Simulation summary

1. InIr2Hf(100) surface [I4/mmm], film thickness 4.3 Å: MS-PBEl (remark: doubtful) density of states within about 0.2 eV of the Fermi level 0.751 states/eV per atom
2. ScPtIn2 [I4/mmm], (100) surface, 11.2 Å film: r2SCAN+SOC density of states within about 0.2 eV of the Fermi level 0.519 states/eV per atom
3. MoNb4Ta4(110) surface [I4/mmm], film thickness 13.8 Å: HSE12 density of states within about 0.2 eV of the Fermi level 0.935 states/eV per atom
4. Al6NiCo(11-20) surface [R3m], film thickness 6.9 Å: BEEF-vdW density of states within about 0.2 eV of the Fermi level 0.666 states/eV per atom, spin polarisation near the Fermi level -32.94 %, largest spin moment on one atom 1.642 μB
5. Al3Ni2Pd(110) surface [P4/mmm], film thickness 4.1 Å: DFT-r2SCAN density of states within about 0.2 eV of the Fermi level 0.545 states/eV per atom
6. Ag3Zr4(100) surface [I4/mmm], film thickness 6.7 Å: DFT (LDA) density of states within about 0.2 eV of the Fermi level 1.145 states/eV per atom
7. Zr5Ga3, (101) film, about 7 Å thick, with Al for the outermost Ga: DFT-PBEsol density of states within about 0.2 eV of the Fermi level 1.209 states/eV per atom
8. Mg4CuZn, (100) film, about 13 Å thick, with In for the outermost Mg: DFT (LDA) density of states within about 0.2 eV of the Fermi level 0.370 states/eV per atom
9. Ni2HfTe3(001) surface [C2/m], film thickness 21.3 Å: DFT-r2SCAN density of states within about 0.2 eV of the Fermi level 0.813 states/eV per atom
10. AlCr5(101) surface [P4/mmm], film thickness 8.2 Å: BLYP (remark: doubtful) density of states within about 0.2 eV of the Fermi level 1.093 states/eV per atom, spin polarisation near the Fermi level 7.38 %, largest spin moment on one atom 3.847 μB
11. Y3GeTe2 [P-3m1], (10-10) surface, 11.0 Å film: DFT-PBEsol density of states within about 0.2 eV of the Fermi level 0.394 states/eV per atom
12. Ga4Co5Mn(110) surface [P4/mmm], film thickness 6.0 Å: DFT-PBEsol density of states within about 0.2 eV of the Fermi level 1.104 states/eV per atom, spin polarisation near the Fermi level 15.26 %, largest spin moment on one atom 3.163 μB